First-principles data

N12 run on SnPbO₃ in R3̄ (remark: doubtful: it includes the strain energy of another functional's geometry) finished: energy relative to the Fd-3m structure = -144.7 meV/atom